Simulation summary

compound  system  theory  remark  result
Si(001)–SiO$_{2}$ interface model 3  Si dangling bond (backed by three O) (charge 0; spin moment 1 μB; 3.6 Å into the amorphous SiO2 from the interface; nearest its centre are Si at 0.0 Å, O at 1.6 Å and O at 1.6 Å) in a stack  PBEsol on HSE06 geometries  atoms' shifts narrowly missed their lab check; one small model of the interface  defect-induced initial-state ΔE$_{B}$(Si 2p) for one atom at a distance of 0.0 Å from the defect center 0.28 eV; defect-induced O 1s BE shift without final-state effects (mean of 3 atoms 1.6 Å from the defect center) 0.11 eV; defect-induced initial-state ΔE$_{B}$(Si 2p) for one atom at a distance of 3.0 Å from the defect center 0.02 eV; defect-induced Si 2p BE shift without final-state effects (mean of 2 atoms 3.2 Å from the defect center) 0.02 eV; defect-induced initial-state ΔE$_{B}$(O 1s) for one atom at a distance of 3.4 Å from the defect center 0.01 eV; defect-induced initial-state ΔE$_{B}$(O 1s) for one atom at a distance of 3.6 Å from the defect center 0.01 eV
HfO$_{2}$/SiO$_{2}$/Si(110)  Si dangling bond (backed by three Si, a centre of the Pb family) (charge 0; spin moment 1 μB; 0.9 Å into the Si from the Si/SiO2 interface at the channel's upper face; nearest its centre are Si at 0.0 Å, Si at 2.3 Å and Si at 2.3 Å) in a stack  PBEsol on HSE06 geometries  atoms' shifts narrowly missed their lab check; one small model of the interface  defect-induced initial-state ΔE$_{B}$(Si 2p) for one atom at a distance of 3.6 Å from the defect center 0.00 eV; defect-induced initial-state ΔE$_{B}$(O 1s) for one atom at a distance of 3.7 Å from the defect center 0.02 eV; defect-induced Si 2p core-level binding energy shift (initial-state approximation, single atom at 3.7 Å from the defect centre, lower-valued of 2 groups there) 0.02 eV; initial-state Si 2p BE shift due to the defect for the atom with the higher of 2 distinct values 3.7 Å from its center 0.11 eV; mean initial-state Si 2p core-level shift (CLS) in binding energy due to the defect for 2 atoms at 3.8 Å from its centre (lower in value of 2 inequivalent sets there) -0.02 eV; initial-state Si 2p BE shift due to the defect for the atom with the higher of 2 distinct values 3.8 Å from its center 0.05 eV